Simulation summary

| Compound | Theory | Remark | Energy of substitutional In relative to the lowest-energy In configuration there [eV] | Energy of the In–vacancy pair on the Cu lattice sites above the In ground-state configuration there [eV] |
|---|---|---|---|---|
| In diffusion in the fcc Cu matrix, away from grain boundaries | r²SCAN | this method missed its lab check | 0.00 | 0.86 |